{"formula": "Zn2NiIr2OsTa2", "sg": "#115", "xc": "PET-OMat-S (machine-learned potential)", "remark": "doubtful: it relaxed to a cell whose proportions differ from the given one's by over 8%", "bulk modulus [GPa]": 228}
{"formula": "Ni4CuCo3", "sg": "#123", "case": "keeping the Co3CuAl4 lattice", "xc": "PBEsol", "density of states within about 0.2 eV of the Fermi level [states/eV per atom]": 1.688, "spin polarisation near the Fermi level [%]": -81.70, "largest spin moment on one atom [μB]": 1.805}
{"formula": "AuIr3", "sg": "#139", "xc": "rMS-RPBEl", "density of states within about 0.2 eV of the Fermi level [states/eV per atom]": 1.055}
{"formula": "Sr2TeSe2", "sg": "#139", "case": "at 4 GPa", "xc": "AM05", "hole mass (harmonic mean over directions) [m_e]": 0.446}
{"formula": "NbAu3Te4", "sg": "#215", "xc": "r²SCAN", "calculated band gap [eV]": 1.19}
{"formula": "Cu2In3Bi2", "sg": "C2/m", "case": "on the lattice of Cu2In3Sn2", "xc": "PBEsol", "density of states within about 0.2 eV of the Fermi level [states/eV per atom]": 0.351}
{"formula": "Pd6Co", "sg": "C2/m", "xc": "HSE06", "calculated band gap [eV]": 0.00}
{"formula": "Hf3ScGe4Sb4", "sg": "Amm2", "xc": "PBEsol", "volume [Å³/atom]": 20.3}
{"formula": "Ca2VO4", "sg": "I4/mmm", "xc": "r²SCAN", "formation energy [eV/atom]": -3.06}
{"formula": "Ta2Si", "sg": "I4/mcm", "case": "-1.6% uniaxial strain along [100]", "xc": "PBEsol", "density of states within about 0.2 eV of the Fermi level [states/eV per atom]": 0.550, "energy relative to the unstrained cell [meV/atom]": 3.116, "uniaxial stress, positive in tension [GPa]": -3.922}
{"formula": "TlRhTaLi", "sg": "#216", "xc": "r²SCAN", "formation energy [eV/atom]": -0.17}
{"formula": "Al3GaN4", "sg": "Pm-3m", "xc": "r²SCAN", "volume [Å³/atom]": 8.5}
{"formula": "AlScBaO4", "sg": "#74", "xc": "PBEsol", "electron effective mass [m_e]": 0.59}
{"formula": "BiCdIn3", "sg": "#11", "xc": "SevenNet-l3i5 (machine-learned potential)", "remark": "doubtful: it relaxed to a cell whose proportions differ from the given one's by over 8%", "volume [Å³/atom]": 28.6}
{"formula": "ZnLiRbTe2", "sg": "#119", "xc": "PBEsol", "electron effective mass [m_e]": 0.16}
{"formula": "Ag2FeSc6", "sg": "#38", "case": "(010) biaxial strain, ε = +1.6%", "xc": "PBEsol", "lattice constant a [Å]": 3.550, "lattice constant b [Å]": 13.51, "lattice constant c [Å]": 7.589, "density [g/cm³]": 4.939, "mean distance to the nearest neighbour [Å]": 2.741, "shortest distance from Fe to its first shell of neighbours [Å]": 2.523}